Computed values

single Co adatom on Ag(111) with both in-plane lattice constants reduced by 3% by r2SCAN+rVV10 => nearest-neighbor Ag distance at the saddle point of the minimum-barrier hop 2.51 Å, adatom z coordinate at the saddle point of the easiest hop, with the clean surface's topmost atom at z = 0 1.92 Å, net Bader charge at the saddle point of the lowest-energy hopping path 0.22 e, abs(ms) of the adatom from Hirshfeld partitioning, saddle point of the lowest-barrier hop 2.16 μB